First-principles data

| formula | space group | case | functional | remark | result |
|---|---|---|---|---|---|
| ordered In0.5Al0.5BN2 | No. 25 | neutral aluminum monovacancy, periodic cell with 32 atoms | hybrid DFT (HSE06) | doubtful | theoretical largest gap near EF 1.376 eV |
| AlAuTi | No. 216 | zirconium-on-titanium substitution, 1 of 8 replaced | r²SCAN0 | - | theoretical largest gap near EF 1.839 eV; theoretical energy gap between occupied and unoccupied states 1.839 eV |
| AlB2P3 | No. 156 | neutral antisite aluminum on the phosphorus sublattice (site 4 of 6), periodic cell with 36 atoms | hybrid DFT (HSE06) | - | theoretical largest gap near EF 0.458 eV; theoretical energy gap between occupied and unoccupied states 0.458 eV |
| Ga8PAs7 | Fmm2 | - | optPBE-vdW | - | theoretical largest gap near EF 0.561 eV; theoretical energy gap between occupied and unoccupied states 0.561 eV |
| AlIn4ScN6 | No. 5 | neutral antisite scandium on the indium sublattice (site 4 of 4), periodic cell with 36 atoms | r²SCAN+D3(BJ) | - | theoretical largest gap near EF 1.533 eV; theoretical energy gap between occupied and unoccupied states 1.533 eV |
| ordered Ge0.4Si0.6 | No. 119 | - | hybrid DFT (HSE06) | - | theoretical largest gap near EF 1.015 eV; theoretical energy gap between occupied and unoccupied states 1.015 eV |
| VMo2WTe8 | No. 156 | - | hybrid DFT (HSE06) | - | theoretical largest gap near EF 0.466 eV; theoretical energy gap between occupied and unoccupied states 0.466 eV; largest atomic spin magnetic moment 1.487 Bohr magnetons |
| MnAg2MgO4 | No. 10 | neutral manganese monovacancy, periodic cell with 32 atoms | DFT-PBEsol | - | theoretical largest gap near EF 0.229 eV; theoretical energy gap between occupied and unoccupied states 0.000 eV |
| GaLaSe2 | No. 26 | - | vdW-DF-cx | - | theoretical largest gap near EF 0.580 eV; theoretical energy gap between occupied and unoccupied states 0.580 eV |
| ordered Mg0.5Cd0.25Zn0.25Te | No. 38 | neutral antisite cadmium on the zinc sublattice, periodic cell with 48 atoms | hybrid DFT (HSE06) | - | theoretical largest gap near EF 2.310 eV; theoretical energy gap between occupied and unoccupied states 2.310 eV |
| ordered AgCd0.5Zn1.5GaS4 | No. 1 | tellurium-on-sulfur substitution (site 2 of 8), 1 of 16 replaced | hybrid DFT (HSE06) | - | theoretical largest gap near EF 2.387 eV; theoretical energy gap between occupied and unoccupied states 2.387 eV |
| GaLiI4 | No. 82 | neutral gallium monovacancy, periodic cell with 48 atoms | hybrid DFT (HSE06) | doubtful | theoretical largest gap near EF 1.269 eV |
| Sr4PBiO | No. 107 | antimony-on-bismuth substitution, 1 of 5 replaced | DFT-PBEsol | - | theoretical largest gap near EF 1.018 eV; theoretical energy gap between occupied and unoccupied states 1.018 eV |
| SnCdNa2O4 | No. 10 | - | DD-r²SCANH | - | theoretical largest gap near EF 4.130 eV; theoretical energy gap between occupied and unoccupied states 4.130 eV |
| SnCdCu2SeTe3 | No. 8 | phosphorus-on-tellurium substitution (site 2 of 2), 16.7% P doping | hybrid DFT (HSE06) | - | theoretical largest gap near EF 0.522 eV; theoretical energy gap between occupied and unoccupied states 0.000 eV |
| ordered GaTeBr0.5I0.5 | No. 8 | neutral antisite iodine on the bromine sublattice, periodic cell with 36 atoms | HSE06+D3(BJ) | - | theoretical largest gap near EF 1.752 eV; theoretical energy gap between occupied and unoccupied states 1.752 eV |